Calculated properties

| compound | symmetry | functional | remark | mixing energy relative to In₈P₃Sb₅ and In₈As₃Sb₅ in the Cm structure [meV per atom] |
|---|---|---|---|---|
| In8AsP2Sb5 | Cm | DFT-HSE06 | doubtful: it includes the strain energy of another functional's geometry | 0.293 |